Computed values

DFT (PBEsol) gives a (101)-oriented surface of In2Zn (I4/mcm) (4.2 Å thin film) a mean nearest-neighbor separation of 2.769 Å, a separation of the film's two opposite outermost atomic planes of 3.041 Å and a minimum atomic pair distance r_min of 2.620 Å. PBE+D3(BJ) predicts that a sheet of MoNbS4 (Cm) (1 ML) has a mean nearest-neighbor separation of 2.422 Å, a thickness excluding van der Waals radii of 3.135 Å, a lattice parameter a of 3.248 Å and a unit-cell edge length b of 5.633 Å. DFT (PBEsol) gives a (010)-oriented surface of Ga5InAs6 (Cm) (12.2 Å thin film) a mean nearest-neighbor separation of 2.465 Å, a separation of the film's two opposite outermost atomic planes of 11.01 Å and a minimum atomic pair distance r_min of 2.436 Å. r2SCAN+D3(BJ) predicts that a sheet of Zn3SiSe (P3m1) (3L) has a mean nearest-neighbor separation of 2.435 Å, a thickness excluding van der Waals radii of 17.86 Å and an average interlayer spacing of 6.960 Å. DFT (PBE) gives a (11-20)-oriented surface of Y2OTe2 (P-6m2) (6.0 Å thin film) a mean nearest-neighbor separation of 2.599 Å, a separation of the film's two opposite outermost atomic planes of 4.704 Å and a minimum atomic pair distance r_min of 2.001 Å. DFT (PBEsol) gives the (001) surface of HfZrO4 (P21) (10.5 Å film) a mean nearest-neighbor separation of 2.020 Å, a separation of the film's two opposite outermost atomic planes of 9.559 Å and a minimum atomic pair distance r_min of 1.929 Å. DFT (PBEsol) gives a (10-10)-oriented surface of CdPb2S2Se (P-3m1) (7.1 Å thin film) a mean nearest-neighbor separation of 2.657 Å, a separation of the film's two opposite outermost atomic planes of 5.638 Å and a minimum atomic pair distance r_min of 2.500 Å. DFT (PBEsol) predicts that the (001) surface of reidite (ZrSiO4) (I41/a) (7.8 Å film) has a mean nearest-neighbor separation of 1.741 Å, a separation of the film's two opposite outermost atomic planes of 6.924 Å and a minimum atomic pair distance r_min of 1.668 Å. DFT (PBE) gives the (101) surface of GeCu2O4 (I-42m) (4.1 Å film) a mean nearest-neighbor separation of 1.806 Å, a separation of the film's two opposite outermost atomic planes of 2.833 Å and a minimum atomic pair distance r_min of 1.784 Å. DFT (PBEsol) gives a (010)-oriented surface of PtIrGeSi (Pmc21) (12.2 Å thin film) a mean nearest-neighbor separation of 2.411 Å, a separation of the film's two opposite outermost atomic planes of 10.88 Å and a minimum atomic pair distance r_min of 2.308 Å. PBE+D3(BJ) predicts that a sheet of BiSb3Te6 (Cm) (1 ML) has a mean nearest-neighbor separation of 2.857 Å, a thickness excluding van der Waals radii of 3.920 Å, a lattice parameter a of 4.291 Å and a unit-cell edge length b of 23.89 Å. r2SCAN meta-GGA predicts that a (11-20)-oriented surface of magnesium silicon nitride (R-3m) (8.5 Å thin film) has a mean nearest-neighbor separation of 1.839 Å, a separation of the film's two opposite outermost atomic planes of 8.158 Å and a minimum atomic pair distance r_min of 1.721 Å. DFT (PBEsol) gives the (100) surface of rutile TiO2 (P42/mnm) (9.2 Å film) a mean nearest-neighbor separation of 1.843 Å, a separation of the film's two opposite outermost atomic planes of 8.792 Å and a minimum atomic pair distance r_min of 1.823 Å. DFT (PBEsol) gives the (11-20) surface of YTeF (R-3m) (6.1 Å film) a mean nearest-neighbor separation of 2.551 Å, a separation of the film's two opposite outermost atomic planes of 4.855 Å and a minimum atomic pair distance r_min of 2.145 Å. DFT (PBEsol) predicts that a (0001)-oriented surface of alpha-quartz germanium(IV) oxide (P3221) (9.5 Å thin film) has a mean nearest-neighbor separation of 1.744 Å, a separation of the film's two opposite outermost atomic planes of 7.100 Å and a minimum atomic pair distance r_min of 1.736 Å. r2SCAN meta-GGA gives a (11-20)-oriented surface of Pt2Ti2GeSi (R3m) (10.4 Å thin film) a mean nearest-neighbor separation of 2.490 Å, a separation of the film's two opposite outermost atomic planes of 8.537 Å and a minimum atomic pair distance r_min of 2.396 Å. DFT (PBEsol) gives the (010) surface of Ge2Sb2Te5 (Cm) (9.0 Å film) a mean nearest-neighbor separation of 2.790 Å, a separation of the film's two opposite outermost atomic planes of 6.553 Å and a minimum atomic pair distance r_min of 2.692 Å. DFT (PBEsol) predicts that a (10-10)-oriented surface of dihafnium sulfide (P63/mmc) (11.6 Å thin film) has a mean nearest-neighbor separation of 2.561 Å, a separation of the film's two opposite outermost atomic planes of 10.40 Å and a minimum atomic pair distance r_min of 2.503 Å. DFT (PBE) gives a (010)-oriented surface of Al6MoTi (C2/m) (3.8 Å thin film) a mean nearest-neighbor separation of 2.617 Å, a separation of the film's two opposite outermost atomic planes of 1.982 Å and a minimum atomic pair distance r_min of 2.564 Å. DFT (PBEsol) gives a (100)-oriented surface of AlCr2As (P21) (14.0 Å thin film) a mean nearest-neighbor separation of 2.372 Å, a separation of the film's two opposite outermost atomic planes of 13.43 Å and a minimum atomic pair distance r_min of 2.193 Å. DFT (PBE) predicts that a sheet of Pt2Hf2SeS3Te4 has a mean nearest-neighbor separation of 2.556 Å, a thickness excluding van der Waals radii of 3.463 Å, a lattice parameter a of 7.592 Å, a unit-cell edge length b of 12.69 Å, an average distance from S to its 3 nearest neighbors of 2.515 Å and an average distance from Se to its 3 nearest neighbors of 2.633 Å. DFT (PBEsol) predicts that a sheet of GaInAl4Te2Se4 has a mean nearest-neighbor separation of 2.507 Å, a thickness excluding van der Waals radii of 5.232 Å, a lattice parameter a of 3.889 Å, a unit-cell edge length b of 20.12 Å, an average distance from In to its 4 nearest neighbors of 2.682 Å and an average distance from Al to its 4 nearest neighbors of 2.544 Å. DFT (PBEsol) gives a (010)-oriented surface of Ta3CN2 (Amm2) (13.7 Å thin film) a mean nearest-neighbor separation of 2.058 Å, a separation of the film's two opposite outermost atomic planes of 12.78 Å and a minimum atomic pair distance r_min of 1.976 Å. DFT (PBEsol) predicts that a (010)-oriented surface of TiHfN (Cmmm) (15.0 Å thin film) has a mean nearest-neighbor separation of 2.115 Å, a separation of the film's two opposite outermost atomic planes of 14.07 Å and a minimum atomic pair distance r_min of 2.069 Å.